| Compound | Symmetry | Theory | Average layer spacing d$_{avg}$ [Å] |
|---|---|---|---|
| HfZr4Se10 | C2/m | HSE06+D3 | 6.314 |
| CoITe | P2$_1$/m | r²SCAN+rVV10 | 6.285 |
| Nb$_2$RhS$_6$ | C2/m | r²SCAN+D3(BJ) | 5.875 |
| platinum ditelluride | C2/m | rVV10 | 5.970 |